* MgV₃O₆ (magnesium vanadium oxide) in No. 4: r²SCAN+D3 theoretical density 4.63 g/cm³, DOS(E_F) 0.15 per eV per atom
* Pb₂PdCl₆ (lead palladium chloride) in No. 2: r²SCAN+rVV10 theoretical density 5.46 g/cm³, E_compound − E_competing phases 44 meV/atom, cohesive energy per atom 3.23 eV per atom
* Ca4 La1 Sb1 Te4 in No. 71: PBEsol theoretical density 4.86 g/cm³
* K₂Ca₃Ge₈ (potassium calcium germanide) in No. 1: r2SCAN theoretical density 3.55 g/cm³, cohesive energy per atom 3.39 eV per atom
* B2 Ge1 O6 Sr1 in No. 14: r2SCAN theoretical density 4.26 g/cm³, E_compound − E_competing phases 55 meV/atom, cohesive energy per atom 6.06 eV per atom
* K₂CuHgI₅ (potassium copper mercury iodide) in No. 9: r²SCAN+rVV10 theoretical density 4.64 g/cm³, E_compound − E_competing phases 19 meV/atom, cohesive energy per atom 2.44 eV per atom
* Cs₂TlCoF₆ (cesium thallium cobalt fluoride) in No. 225: r²SCAN+U theoretical density 5.55 g/cm³, E_compound − E_competing phases 19 meV/atom
* La₃As₄ (lanthanum arsenide) in No. 220: PBEsol theoretical density 6.69 g/cm³, DOS(E_F) 0.65 per eV per atom
* RbGd₂F₇ (rubidium gadolinium fluoride) in No. 63: PBE theoretical density 5.48 g/cm³, E_compound − E_competing phases 39 meV/atom, cohesive energy per atom 5.41 eV per atom
* NiTiS₃ (nickel titanium sulfide) in No. 148: r2SCAN theoretical density 4.00 g/cm³, E_compound − E_competing phases 36 meV/atom, cohesive energy per atom 4.70 eV per atom
* Gd₃MgH₈ (gadolinium magnesium hydride) in No. 221: r2SCAN theoretical density 6.08 g/cm³, E_compound − E_competing phases 41 meV/atom, cohesive energy per atom 3.30 eV per atom, DOS(E_F) 0.15 per eV per atom
* Y₃CrO₆ (yttrium chromium oxide) in No. 146: r²SCAN+U theoretical density 5.26 g/cm³, E_compound − E_competing phases 116 meV/atom